Computed values

ordered Ga0.5Al0.5P [C2/m] / DFT (r2SCAN) / lattice constant a 13.09 angstrom / lattice parameter b 3.853 angstrom / unit-cell parameter c 6.672 angstrom / density 3.178 g/cc / average nearest-neighbor distance ⟨dNN⟩ 2.300 angstrom / conventional-cell β 99.80 degrees
Cu2ZnBr4 [P-42m] / AM05 / ΔEf -0.53 eV per atom
HfRuAl2 [I-4m2] / DFT (PBEsol) / maximum phonon frequency at Γ (simulation cell) 356.9 cm-1
Sc2NbPt6Ni3 [C2/m] / vdW-DF-cx (remark: doubtful: it includes the strain energy of another functional's geometry) / formation energy referenced to the P4/mmm phases of ScPt2Ni and NbPt2Ni -74.19 meV/atom